Computed values

MgCN2 (magnesium cyanamide) (Pnma, No. 62)
functional: PBEsol, harmonic
lowest zone-centre optic phonon wavenumber calculated with PBEsol (negative when imaginary): 108 cm⁻¹
highest Γ-point phonon frequency without LO-TO splitting (PBEsol): 2111 cm⁻¹
PBEsol frequency of the softest cell-doubling mode (negative values denote imaginary modes): 61 cm⁻¹
PBEsol minimum phonon frequency ω_min (negative if imaginary, otherwise set to 0): 0 cm⁻¹
maximum phonon frequency (PBEsol): 2212 cm⁻¹
average phonon frequency (PBEsol): 582 cm⁻¹

Th2IrI2 (R-3m, No. 166)
functional: PBEsol, harmonic
lowest zone-centre optic phonon wavenumber calculated with PBEsol (negative when imaginary): 40 cm⁻¹
highest Γ-point phonon frequency without LO-TO splitting (PBEsol): 154 cm⁻¹
PBEsol frequency of the softest cell-doubling mode (negative values denote imaginary modes): 8 cm⁻¹
PBEsol minimum phonon frequency ω_min (negative if imaginary, otherwise set to 0): 0 cm⁻¹
maximum phonon frequency (PBEsol): 161 cm⁻¹
average phonon frequency (PBEsol): 90 cm⁻¹

BaAgO2Cl (Fmmm)
functional: PBEsol, harmonic
lowest zone-centre optic phonon wavenumber calculated with PBEsol (negative when imaginary): 33 cm⁻¹
highest Γ-point phonon frequency without LO-TO splitting (PBEsol): 603 cm⁻¹
PBEsol frequency of the softest cell-doubling mode (negative values denote imaginary modes): 17 cm⁻¹
PBEsol minimum phonon frequency ω_min (negative if imaginary, otherwise set to 0): 0 cm⁻¹
maximum phonon frequency (PBEsol): 637 cm⁻¹
average phonon frequency (PBEsol): 243 cm⁻¹

Ba2MgF6 (I4/mmm, No. 139)
functional: PBEsol, harmonic
lowest zone-centre optic phonon wavenumber calculated with PBEsol (negative when imaginary): 75 cm⁻¹
highest Γ-point phonon frequency without LO-TO splitting (PBEsol): 534 cm⁻¹
PBEsol frequency of the softest cell-doubling mode (negative values denote imaginary modes): -70 cm⁻¹
PBEsol minimum phonon frequency ω_min (negative if imaginary, otherwise set to 0): -70 cm⁻¹
maximum phonon frequency (PBEsol): 573 cm⁻¹

ZrAl (P-6m2, No. 187)
functional: PBEsol, harmonic
lowest zone-centre optic phonon wavenumber calculated with PBEsol (negative when imaginary): 84 cm⁻¹
highest Γ-point phonon frequency without LO-TO splitting (PBEsol): 423 cm⁻¹
PBEsol frequency of the softest cell-doubling mode (negative values denote imaginary modes): 47 cm⁻¹
PBEsol minimum phonon frequency ω_min (negative if imaginary, otherwise set to 0): 0 cm⁻¹
maximum phonon frequency (PBEsol): 423 cm⁻¹
average phonon frequency (PBEsol): 203 cm⁻¹

TiFeSb (P4/nmm, No. 129), element: Fe
functional: PBEsol, harmonic
lowest zone-centre optic phonon wavenumber calculated with PBEsol (negative when imaginary): 94 cm⁻¹
highest Γ-point phonon frequency without LO-TO splitting (PBEsol): 265 cm⁻¹
PBEsol frequency of the softest cell-doubling mode (negative values denote imaginary modes): 37 cm⁻¹
PBEsol minimum phonon frequency ω_min (negative if imaginary, otherwise set to 0): 0 cm⁻¹
maximum phonon frequency (PBEsol): 284 cm⁻¹
average phonon frequency (PBEsol): 182 cm⁻¹

RbZr2N3 (I4/mmm)
functional: PBEsol, harmonic
lowest zone-centre optic phonon wavenumber calculated with PBEsol (negative when imaginary): 116 cm⁻¹
highest Γ-point phonon frequency without LO-TO splitting (PBEsol): 752 cm⁻¹
PBEsol frequency of the softest cell-doubling mode (negative values denote imaginary modes): 77 cm⁻¹
PBEsol minimum phonon frequency ω_min (negative if imaginary, otherwise set to 0): 0 cm⁻¹
maximum phonon frequency (PBEsol): 903 cm⁻¹
average phonon frequency (PBEsol): 323 cm⁻¹

LiBaPO4 (P31c)
functional: PBEsol, harmonic
lowest zone-centre optic phonon wavenumber calculated with PBEsol (negative when imaginary): 41 cm⁻¹
highest Γ-point phonon frequency without LO-TO splitting (PBEsol): 1065 cm⁻¹
PBEsol frequency of the softest cell-doubling mode (negative values denote imaginary modes): 51 cm⁻¹
PBEsol minimum phonon frequency ω_min (negative if imaginary, otherwise set to 0): 0 cm⁻¹
maximum phonon frequency (PBEsol): 1087 cm⁻¹
average phonon frequency (PBEsol): 430 cm⁻¹

Lu2TeO6 (lutetium tellurate) (P4_2/mnm, No. 136)
functional: PBEsol, harmonic
lowest zone-centre optic phonon wavenumber calculated with PBEsol (negative when imaginary): 59 cm⁻¹
highest Γ-point phonon frequency without LO-TO splitting (PBEsol): 735 cm⁻¹
PBEsol frequency of the softest cell-doubling mode (negative values denote imaginary modes): 23 cm⁻¹
PBEsol minimum phonon frequency ω_min (negative if imaginary, otherwise set to 0): 0 cm⁻¹
maximum phonon frequency (PBEsol): 735 cm⁻¹
average phonon frequency (PBEsol): 346 cm⁻¹

KCu4As2 (R-3m, No. 166), element: Cu
functional: PBEsol, harmonic
lowest zone-centre optic phonon wavenumber calculated with PBEsol (negative when imaginary): 59 cm⁻¹
highest Γ-point phonon frequency without LO-TO splitting (PBEsol): 232 cm⁻¹
PBEsol frequency of the softest cell-doubling mode (negative values denote imaginary modes): -33 cm⁻¹
PBEsol minimum phonon frequency ω_min (negative if imaginary, otherwise set to 0): -33 cm⁻¹
maximum phonon frequency (PBEsol): 243 cm⁻¹

Y2ZrO5 (P2_1/m, No. 11)
functional: PBEsol, harmonic
lowest zone-centre optic phonon wavenumber calculated with PBEsol (negative when imaginary): 98 cm⁻¹
highest Γ-point phonon frequency without LO-TO splitting (PBEsol): 673 cm⁻¹
PBEsol frequency of the softest cell-doubling mode (negative values denote imaginary modes): 58 cm⁻¹
PBEsol minimum phonon frequency ω_min (negative if imaginary, otherwise set to 0): 0 cm⁻¹
maximum phonon frequency (PBEsol): 766 cm⁻¹
average phonon frequency (PBEsol): 332 cm⁻¹

CaCu3Co4O12 (Im-3, No. 204), element: Cu
functional: PBEsol, harmonic
lowest zone-centre optic phonon wavenumber calculated with PBEsol (negative when imaginary): 137 cm⁻¹
highest Γ-point phonon frequency without LO-TO splitting (PBEsol): 678 cm⁻¹
PBEsol frequency of the softest cell-doubling mode (negative values denote imaginary modes): 108 cm⁻¹
PBEsol minimum phonon frequency ω_min (negative if imaginary, otherwise set to 0): 0 cm⁻¹
maximum phonon frequency (PBEsol): 678 cm⁻¹
average phonon frequency (PBEsol): 378 cm⁻¹

LiLuO2 (I4_1/amd, No. 141)
functional: PBEsol, harmonic
lowest zone-centre optic phonon wavenumber calculated with PBEsol (negative when imaginary): 120 cm⁻¹
highest Γ-point phonon frequency without LO-TO splitting (PBEsol): 515 cm⁻¹
PBEsol frequency of the softest cell-doubling mode (negative values denote imaginary modes): 64 cm⁻¹
PBEsol minimum phonon frequency ω_min (negative if imaginary, otherwise set to 0): 0 cm⁻¹
maximum phonon frequency (PBEsol): 681 cm⁻¹
average phonon frequency (PBEsol): 295 cm⁻¹

LaOs4Sb12 (Im-3, No. 204), element: La
functional: PBEsol, harmonic
lowest zone-centre optic phonon wavenumber calculated with PBEsol (negative when imaginary): 39 cm⁻¹
highest Γ-point phonon frequency without LO-TO splitting (PBEsol): 213 cm⁻¹
PBEsol frequency of the softest cell-doubling mode (negative values denote imaginary modes): 34 cm⁻¹
PBEsol minimum phonon frequency ω_min (negative if imaginary, otherwise set to 0): 0 cm⁻¹
maximum phonon frequency (PBEsol): 222 cm⁻¹
average phonon frequency (PBEsol): 136 cm⁻¹

Cs2PbF6 (Fm-3m, No. 225)
functional: PBEsol, harmonic
lowest zone-centre optic phonon wavenumber calculated with PBEsol (negative when imaginary): -9 cm⁻¹
highest Γ-point phonon frequency without LO-TO splitting (PBEsol): 489 cm⁻¹
PBEsol frequency of the softest cell-doubling mode (negative values denote imaginary modes): 20 cm⁻¹
maximum phonon frequency (PBEsol): 492 cm⁻¹